First-principles data

Task: estimate the PBEsol + Landauer transport result for the Σ17 (530)[001] symmetric tilt boundary in bcc molybdenum containing tin impurities (substituting for Mo, 1.15 solute atoms per nm²) (remark: the same calculation in r2SCAN missed its lab check on pure metals' clean boundaries; may not be converged).
Answer: excess specific resistance relative to the clean boundary 0.056 fΩ m², ASR (area-specific resistance) 0.867 fΩ m², electron reflection coefficient R (mean) 51.7 % and G/A (Landauer) 0.5968 ×10¹⁵ S/m²

Task: estimate the LDA + Landauer transport result for cobalt incorporated on the aluminum sublattice at the Σ5 (210) symmetric tilt grain boundary about [001] in CsCl-type RuAl (2.51 solute atoms per nm²) (remark: the same calculation in r2SCAN missed its lab check on pure metals' clean boundaries; the functionals differ widely on the added resistance; what a magnetic solute adds depends strongly on the functional; the functionals differ on the solute's moment; may not be converged).
Answer: excess specific resistance relative to the clean boundary 0.040 fΩ m², ASR (area-specific resistance) 1.72 fΩ m², electron reflection coefficient R (mean) 69.8 % and G/A (Landauer) 0.4048 ×10¹⁵ S/m²

Q: What does PBEsol + Landauer transport give for Ti at the (310)[001] Σ5 STGB of bcc W (substituting for W, 6.3 solute atoms per nm²) (remark: the same calculation in r2SCAN missed its lab check on pure metals' clean boundaries; the solute hardly binds there; the solute's site lies off the boundary plane; may not be converged)?
A: The excess specific resistance relative to the clean boundary is 0.47 fΩ m², the ASR (area-specific resistance) is 1.49 fΩ m², the electron reflection coefficient R (mean) is 58.7 % and the G/A (Landauer) is 0.3930 ×10¹⁵ S/m².

Task: estimate the LAK + Landauer transport result for Zn substituting for Al at the Σ5 (310)[001] symmetric tilt grain boundary in θ-CuAl2 (2.2 solute atoms per nm²) (remark: the same calculation in r2SCAN missed its lab check on pure metals' clean boundaries; may include another fault beside the boundary; may not be converged).
Answer: excess specific resistance relative to the clean boundary 0.013 fΩ m², ASR (area-specific resistance) 0.537 fΩ m², electron reflection coefficient R (mean) 32.8 % and G/A (Landauer) 0.6109 ×10¹⁵ S/m²

Task: estimate the r²SCAN + Landauer transport result for a Σ = 13 (431)[-111] symmetrical tilt grain boundary decorated with fluorine in face-centred cubic Cu (substituting for Cu, 1.02 solute atoms per nm²) (remark: this method missed its lab check on pure metals' clean boundaries; may not be converged).
Answer: excess specific resistance relative to the clean boundary 0.090 fΩ m², ASR (area-specific resistance) 0.232 fΩ m², electron reflection coefficient R (mean) 21.1 % and G/A (Landauer) 0.9125 ×10¹⁵ S/m²

Q: What does LAK + Landauer transport give for Zn at the Σ7 (0001) twist grain boundary in hcp Ru (substituting for Ru, 0.75 solute atoms per nm²) (remark: the same calculation in r2SCAN missed its lab check on pure metals' clean boundaries; may not be converged)?
A: The excess specific resistance relative to the clean boundary is 0.048 fΩ m², the ASR (area-specific resistance) is 0.681 fΩ m², the electron reflection coefficient R (mean) is 53.5 % and the G/A (Landauer) is 0.7865 ×10¹⁵ S/m².

Q: What does LDA + Landauer transport give for Mn at the Σ5 (310)[001] symmetric tilt grain boundary in fcc Ir (substituting for Ir, 1.07 solute atoms per nm²) (remark: the same calculation in r2SCAN missed its lab check on pure metals' clean boundaries; what a magnetic solute adds depends strongly on the functional; may not be converged)?
A: The excess specific resistance relative to the clean boundary is -0.002 fΩ m², the ASR (area-specific resistance) is 0.774 fΩ m², the electron reflection coefficient R (mean) is 61.5 % and the G/A (Landauer) is 0.7947 ×10¹⁵ S/m².

Q: What does r²SCAN + Landauer transport give for the Cu-decorated Σ3(112)/[1-10] STGB in fcc-Al (substituting for Al, 5.12 solute atoms per nm²) (remark: this method missed its lab check on pure metals' clean boundaries; may not be converged)?
A: The excess specific resistance relative to the clean boundary is 0.073 fΩ m², the ASR (area-specific resistance) is 0.411 fΩ m², the electron reflection coefficient R (mean) is 36.8 % and the G/A (Landauer) is 0.8941 ×10¹⁵ S/m².

Task: estimate the PBEsol + Landauer transport result for Σ5 (310)[001] symmetric tilt grain boundary of Cu3Au-type Al<sub>3</sub>Sc with substitutional Zn on Al sites (1.89 solute atoms per nm²) (remark: the same calculation in r2SCAN missed its lab check on pure metals' clean boundaries; may not be converged).
Answer: excess specific resistance relative to the clean boundary 0.060 fΩ m², ASR (area-specific resistance) 1.82 fΩ m², electron reflection coefficient R (mean) 51.3 % and G/A (Landauer) 0.2828 ×10¹⁵ S/m²

Q: What does LAK + Landauer transport give for zinc substituted for nickel at the (011) twin boundary in MnP-structured NiSi (1.51 solute atoms per nm²) (remark: the same calculation in r2SCAN missed its lab check on pure metals' clean boundaries; may not be converged)?
A: The excess specific resistance relative to the clean boundary is -0.12 fΩ m², the ASR (area-specific resistance) is 1.76 fΩ m², the electron reflection coefficient R (mean) is 49.7 % and the G/A (Landauer) is 0.2815 ×10¹⁵ S/m².

Q: What does PBEsol + Landauer transport give for Ru substituting for Si at the (131) twin boundary in C54 TiSi2 (2.74 solute atoms per nm², with a the shortest axis and c the longest) (remark: the same calculation in r2SCAN missed its lab check on pure metals' clean boundaries; the solute changed the boundary's structure; may not be converged)?
A: The excess specific resistance relative to the clean boundary is 0.060 fΩ m², the ASR (area-specific resistance) is 1.98 fΩ m², the electron reflection coefficient R (mean) is 55.3 % and the G/A (Landauer) is 0.2789 ×10¹⁵ S/m².

Task: estimate the PBEsol + Landauer transport result for the Ru-decorated Σ9 (221)[1-10] symmetric tilt grain boundary in fcc Rh (substituting for Rh, 1.15 solute atoms per nm²) (remark: the same calculation in r2SCAN missed its lab check on pure metals' clean boundaries; may not be converged).
Answer: excess specific resistance relative to the clean boundary 0.018 fΩ m², ASR (area-specific resistance) 0.425 fΩ m², electron reflection coefficient R (mean) 48.8 % and G/A (Landauer) 1.148 ×10¹⁵ S/m²